Crystal & Symmetry & Case & lab value & Functional & Remark & Result \\
\hline
Ca on Mo's site in free-standing monolayer 2H-MoS2 & - & - & - & HSE06 & such values missed their lab check & acceptor level (0/-) above E$_{v}$ 1.06 eV; acceptor level (0/-) below E$_{c}$ 1.16 eV; ε(0/-1) vs. vacuum -5.31 eV \\
monoclinic gallium oxide & - & antimony substituting for gallium, Ga site with O coordination number 6 and average bond distance 2.00 Å, supercell moment 0 μB for charge +2, 1 μB for charge +1 & - & DD-r²SCAN & one charge is never the lowest (negative U) & double donor level (2+/+) above E$_{v}$ 4.63 eV; double donor level (2+/+) below E$_{c}$ 0.91 eV \\
h-boron nitride & P6$_{3}$/mmc & nitrogen vacancy, total magnetic moment 0 μB for q = +1 and 1 μB for q = 0 & - & r2SCAN & this method missed its lab check & donor level (+/0) above E$_{v}$ 2.74 eV; donor level (+/0) below E$_{c}$ 2.04 eV \\
cubic boron phosphide & - & tellurium substituting for phosphorus & - & DD-RSH-CAM + a hydrogenic model with r²SCAN's band mass & this method missed its lab check & donor level (+/0) above E$_{v}$ 1.90 eV; donor level (+/0) below E$_{c}$ 0.06 eV \\
monoclinic hafnium oxide & - & tungsten–hydrogen complex (W$_{\mathrm{Hf}}$–H$_{\mathrm{i}}$), M$_{tot}$ = 1 μ_B at q = +2, M$_{tot}$ = 2 μ_B at q = +1, metastable state at q = +1 & - & HSE06 & the pair isn't bound at some charges & double donor level (2+/+) above E$_{v}$ 3.29 eV; double donor level (2+/+) below E$_{c}$ 2.43 eV \\
4H-silicon carbide & - & chlorine–magnesium complex (Cl$_{\mathrm{C}}$–Mg$_{\mathrm{Si}}$), lowest-energy configuration for each charge state & - & HSE06 & its two charges lie on unlike sites or axes; not checked against measurements & donor level (+/0) above E$_{v}$ 2.40 eV; pressure derivative of the (+1/0) level position above the valence-band maximum 9 meV/GPa; linear pressure coefficient of E$_{CBM}$ − ε(+1/0) -6 meV/GPa \\
InAlP$_{2}$ (indium aluminum phosphide) & P-4m2 & platinum interstitial & - & DD-RSH-CAM & a lower state may be missing; spin-orbit coupling matters here, and is left out; less sure for a partly filled d or f shell; this method missed its lab check & donor level (+/0) above E$_{v}$ 0.54 eV; donor level (+/0) below E$_{c}$ 1.84 eV \\
α-alumina & - & germanium–hafnium complex (Ge$_{\mathrm{Al}}$–Hf$_{\mathrm{Al}}$), lowest-energy configuration for each charge state & - & r2SCAN & not checked against measurements & double acceptor level (-/2-) above E$_{v}$ 6.14 eV; pressure derivative of the (-1/-2) level position above the valence-band maximum 32 meV/GPa; linear pressure coefficient of E$_{CBM}$ − ε(-1/-2) 18 meV/GPa \\
Aurivillius-phase strontium bismuth tantalate & Cmc2$_{1}$ & iridium substituting for bismuth & - & G0W0 from r²SCAN + r²SCAN relaxation energies & spin-orbit coupling matters here, and is left out; less sure for a partly filled d or f shell; the host's gap is unsure; not converged with the cell's size; not checked against measurements & donor level (+/0) above E$_{v}$ 2.02 eV \\
zinc-blende GaP & F-43m & S on P's site next to a vacancy of Ga, in its lowest form at each charge & - & r2SCAN & the spin is unsure; not checked against measurements & acceptor level (0/-) above E$_{v}$ 0.37 eV; pressure derivative of the (0/-1) level position above the valence-band maximum -14 meV/GPa; linear pressure coefficient of E$_{CBM}$ − ε(0/-1) -6 meV/GPa \\
beta-silicon nitride & - & germanium–hydrogen complex (Ge$_{\mathrm{Si}}$–H$_{\mathrm{i}}$), M$_{tot}$ = 1 μ_B at q = -2, M$_{tot}$ = 0 μ_B at q = -3, metastable state at q = -2 & - & HISS & it has rearranged away from the named sites; one charge is never the lowest (negative U); the pair isn't bound at some charges; this method missed its lab check & triple acceptor level (2-/3-) above E$_{v}$ 5.17 eV; triple acceptor level (2-/3-) below E$_{c}$ 1.46 eV \\
IGZO & P2/m & fluorine–fluorine complex (F$_{\mathrm{i}}$–F$_{\mathrm{i}}$), no cation disorder, net spin moment 1 μB in charge state -1 and 0 μB in charge state -2, charge state -2 being a metastable configuration & - & r2SCAN & one charge is never the lowest (negative U); this method missed its lab check & double acceptor level (-/2-) above E$_{v}$ 1.04 eV; double acceptor level (-/2-) below E$_{c}$ 0.75 eV \\
zinc-blende aluminum antimonide & - & iridium substituting for aluminum & - & G0W0 from r²SCAN + r²SCAN+rVV10 relaxation energies & spin-orbit coupling matters here, and is left out; less sure for a partly filled d or f shell; not converged with the cell's size; not checked against measurements & donor level (+/0) above E$_{v}$ 0.70 eV; acceptor level (0/-) above E$_{v}$ 1.08 eV \\
A-type lanthanum oxide & - & hafnium–vacancy complex (Hf$_{\mathrm{La}}$–V$_{\mathrm{O}}$), lowest-energy configuration for each charge state & - & r2SCAN & not checked against measurements & triple donor level (3+/2+) above E$_{v}$ 3.23 eV; pressure derivative of the (+3/+2) level position above the valence-band maximum -29 meV/GPa; linear pressure coefficient of E$_{CBM}$ − ε(+3/+2) 31 meV/GPa \\
cubic Y2O3 & Ia-3 & F on O's site next to Zr on Y's site, in its lowest form at each charge & - & DD-r²SCAN & not checked against measurements & acceptor level (0/-) above E$_{v}$ 6.04 eV; pressure derivative of the (0/-1) level position above the valence-band maximum 19 meV/GPa; linear pressure coefficient of E$_{CBM}$ − ε(0/-1) 10 meV/GPa \\
MgZn$_{7}$Se$_{8}$ (magnesium zinc selenide) & F-43m & gold interstitial, ordered phase of the alloy & - & G0W0 from r²SCAN + r²SCAN relaxation energies & a lower state may be missing; spin-orbit coupling matters here, and is left out; less sure for a partly filled d or f shell; a charge may not be stable; the host's gap may be too narrow; not converged with the cell's size; not checked against measurements & acceptor level (0/-) above E$_{v}$ 2.69 eV \\
normal spinel magnesium aluminate & - & erbium substituting for aluminum & - & DD-RSH-CAM & a charge may not be stable; the host's gap may be too wide; 4f levels left out & double acceptor level (-/2-) above E$_{v}$ 9.13 eV; double acceptor level (-/2-) below E$_{c}$ 0.11 eV \\
stibnite Sb2S3 & Pnma & Zn on Sb's site, on the 4c site with 6 S neighbours at a mean 2.84 Å & - & HSE06 & not checked against measurements & transition level (+/-) above E$_{v}$ 0.61 eV; transition level (+/-) below E$_{c}$ 1.23 eV \\
B3 aluminum arsenide & - & iron substituting for aluminum, lowest-energy configuration for each charge state & - & r2SCAN & not checked against measurements & acceptor level (0/-) above E$_{v}$ 0.99 eV; pressure derivative of the (0/-1) level position above the valence-band maximum 8 meV/GPa; linear pressure coefficient of E$_{CBM}$ − ε(0/-1) -27 meV/GPa \\
romarchite (tin monoxide) & - & silver interstitial & - & DD-RSH-CAM + a hydrogenic model with r²SCAN's band mass & an unsure finite-size correction; a lower state may be missing; less sure for a partly filled d or f shell; the host's gap may be too wide; this method missed its lab check & donor level (+/0) above E$_{v}$ 0.55 eV \\
c-silicon & - & arsenic–zinc complex (As$_{\mathrm{Si}}$–Zn$_{\mathrm{Si}}$), total magnetic moment 1 μB for q = 0 and 0 μB for q = -1 & - & DD-r²SCAN & - & acceptor level (0/-) above E$_{v}$ 0.32 eV; acceptor level (0/-) below E$_{c}$ 0.83 eV \\
fluorite ceria & - & selenium substituting for oxygen & - & r²SCAN with HSE06 band edges & r2SCAN misplaces the host's 4f levels; an unsure finite-size correction; the host's gap may be too narrow & transition level (6+/0) above E$_{v}$ 1.91 eV; transition level (6+/0) below E$_{c}$ 1.71 eV \\
anatase titanium dioxide & I4$_{1}$/amd & copper substituting for titanium, total magnetic moment 3 μB for q = 0 and 2 μB for q = -1 & - & HSE06 & the same atoms are lower as another defect; the host itself traps this carrier about as well & acceptor level (0/-) above E$_{v}$ 0.83 eV; acceptor level (0/-) below E$_{c}$ 2.85 eV \\
2H-MoSe2 & P63/mmc & Cu on Mo's site & - & DD-RSH-CAM & less sure for a partly filled d or f shell; this method missed its lab check & acceptor level (0/-) above E$_{v}$ 0.31 eV; acceptor level (0/-) below E$_{c}$ 1.08 eV; double acceptor level (-/2-) above E$_{v}$ 1.03 eV; double acceptor level (-/2-) below E$_{c}$ 0.36 eV \\
extra Fe atom in fluorosilicate glass (SiOF) with 7% F & - & ground-state site in each structural model, averaged over models & - & HSE06 on r²SCAN geometries & not checked against measurements; the glass is a bond-switching model & double donor level (2+/+) above E$_{v}$ 3.55 eV; donor level (+/0) above E$_{v}$ 4.66 eV; acceptor level (0/-) above E$_{v}$ 6.44 eV \\
rock-salt lead selenide & - & silicon interstitial & - & r²SCAN+rVV10 with HSE06 band edges + a hydrogenic model with r²SCAN's band mass & a lower state may be missing; spin-orbit coupling matters here, and is left out; this method missed its lab check & double donor level (2+/+) above E$_{v}$ 0.72 eV; double donor level (2+/+) below E$_{c}$ 0.00 eV; donor level (+/0) above E$_{v}$ 0.72 eV; donor level (+/0) below E$_{c}$ 0.00 eV \\
wurtzite indium nitride & P6$_{3}$mc & potassium interstitial & - & DD-RSH-CAM + a hydrogenic model with r²SCAN's band mass & an unsure finite-size correction; a lower state may be missing; this method missed its lab check & donor level (+/0) above E$_{v}$ 0.68 eV; donor level (+/0) below E$_{c}$ 0.00 eV \\
YAl$_{3}$N$_{4}$ (yttrium aluminum nitride) & Cm & rhenium substituting for aluminum, ordered alloy, Wyckoff position 2a, coordinated by 4 N at an average distance of 1.96 Å & - & G0W0 from r²SCAN + r²SCAN relaxation energies & spin-orbit coupling matters here, and is left out; less sure for a partly filled d or f shell; an unsure finite-size correction; the host's gap may be too narrow; not converged with the cell's size; not checked against measurements & transition level (4+/3+) above E$_{v}$ 0.73 eV \\
sinoite (disilicon dinitride oxide) & - & aluminum–phosphorus complex (Al$_{\mathrm{Si}}$–P$_{\mathrm{Si}}$), lowest-energy configuration for each charge state & - & r2SCAN & the pair may not be bound; not checked against measurements & transition level (0/2-) above E$_{v}$ 4.65 eV; pressure derivative of the (0/-2) level position above the valence-band maximum 51 meV/GPa; linear pressure coefficient of E$_{CBM}$ − ε(0/-2) 15 meV/GPa \\
wurtzite beryllium oxide & P6$_{3}$mc & rhenium substituting for beryllium & - & r²SCAN with HSE06 band edges & spin-orbit coupling matters here, and is left out; less sure for a partly filled d or f shell; a charge may not be stable; the host's gap may be too narrow & double acceptor level (-/2-) above E$_{v}$ 7.80 eV; double acceptor level (-/2-) below E$_{c}$ 1.77 eV \\
magnesium oxide & Fm-3m & iron substituting for magnesium, total magnetic moment 4 μB for q = +2 and 5 μB for q = +1 & MgO (Fm-3m): defect level below the conduction band = 3.31 eV (for Fe, donor, Fe2+ to Fe3+ on Mg site, thermal ionisation, bulk), defect level below the conduction band = 3.3 eV (single crystal, for Fe, donor, Fe2+/Fe3+ on Mg site, high-temperature conductivity) & DD-r²SCAN & - & double donor level (2+/+) above E$_{v}$ 0.64 eV; double donor level (2+/+) below E$_{c}$ 7.99 eV \\
YAG (YAG) & - & beryllium substituting for yttrium & - & DD-RSH-CAM & the host's gap may be too wide; this method missed its lab check & acceptor level (0/-) above E$_{v}$ 2.75 eV; acceptor level (0/-) below E$_{c}$ 5.33 eV \\